Calculated properties

| formula | symmetry | system | theory | remark | result | experiment |
|---|---|---|---|---|---|---|
| rhombohedral TiCrC2 | #160 | - | SevenNet-0 (machine-learned potential) | - | mean atomic volume 9.3 Å^3/atom | - |
| SiTe2 | Ibam | - | r2SCAN+D3(BJ) | - | mean atomic volume 34.7 Å^3/atom | - |
| ScAsS3 | R3c | - | PET-OMat-S (machine-learned potential) | - | Voigt–Reuss–Hill shear modulus 17.07 GPa; VRH-averaged elastic modulus E 40.73 GPa; single-crystal elastic constant C11 46.09 GPa; single-crystal elastic constant C12 13.29 GPa; single-crystal elastic constant C13 10.54 GPa; single-crystal elastic constant C33 39.19 GPa | - |
| orthorhombic B5N3PAs | #44 | (100) plane strained biaxially by +1.5% | GFN1-xTB (tight binding) | - | elastic strain energy 7.343 meV per atom; mean in-plane stress σ_∥ (positive = tensile) 9.109 GPa | - |
| RuAl2 | Fddd | - | r²SCAN | - | mean atomic volume 13.7 Å^3/atom | - |
| orthorhombic PrNiB2 | #38 | - | MS-B86bl | not the ground state | electronic DOS in a window of about ±0.2 eV centered on the Fermi energy 0.919 states/eV per atom; average Fermi velocity 1.560 10⁵ m/s; spin polarization near E_F 43.71 %; largest local magnetic moment (spin contribution) 1.914 μB | - |
| K2NiF4-type Ca2SiO4 | - | - | r2SCAN+D4 | - | lowest zone-centre optic mode frequency (negative when imaginary) 204.5 cm⁻¹; direction-averaged optical dielectric constant 3.499; polarization-averaged long-wavelength refractive index 1.871; extraordinary minus ordinary refractive index 0.007 | Ca2SiO4 (larnite): refractive index = 1.715 (at 589 nm, single tabulated value); Ca2SiO4 (larnite, P21/c): size of the birefringence = 0.023 (at 589 nm) |
| rhombohedral PtNi | #166 | biaxially strained by +1% in the (11-20) plane, cell otherwise fixed | MEAM (force field) | - | lowest zone-centre optic mode frequency (negative when imaginary) 131.6 cm⁻¹ | - |
| tetragonal YSc2Rh3 | #123 | - | PET-OMAD-S (machine-learned potential) | - | lowest zone-centre optic mode frequency (negative when imaginary) 80.40 cm⁻¹ | - |
| cubic Nb3Rh | #225 | - | DFT-LDA | - | heat of formation -0.22 eV per atom | - |
| rhombohedral LuZnAsO | #166 | - | MACE-MPA-0 (machine-learned potential) | - | Voigt–Reuss–Hill shear modulus 41.45 GPa; VRH-averaged elastic modulus E 109.4 GPa; single-crystal elastic constant C11 151.6 GPa; single-crystal elastic constant C12 75.86 GPa; single-crystal elastic constant C13 76.22 GPa; single-crystal elastic constant C33 154.0 GPa | - |
| hexagonal ZnTe | #181 | (11-20) plane strained biaxially by -2.4% | DFT-LDA | - | elastic strain energy 10.16 meV per atom; mean in-plane stress σ_∥ (positive = tensile) -2.843 GPa | - |
| orthorhombic CsMg3ZnPAs2 | #25 | - | r²SCAN | without LO-TO splitting | top zone-centre optical mode 330 cm⁻¹ | - |
| rutile-type IrO2 | - | - | r2SCAN+D3(BJ) | - | electronic DOS in a window of about ±0.4 eV centered on the Fermi energy 0.461 states/eV per atom; free-carrier plasma energy averaged over all directions 3.930 eV; ħω_p,ab 4.257 eV; Drude plasma energy ħω_p along the c axis 3.178 eV; directionally averaged resistivity–mean free path product 11.98 10⁻¹⁶ Ω m²; product of resistivity and electron mean free path in the ab plane 10.63 10⁻¹⁶ Ω m² | - |
| tetragonal Mo2IrNi | #123 | - | PET-OMat-S (machine-learned potential) | - | lowest zone-centre optic mode frequency (negative when imaginary) 134.2 cm⁻¹ | - |
| orthorhombic Mo2VSi3 | #38 | - | GGA-PBEsol | - | mean atomic volume 13.6 Å^3/atom | - |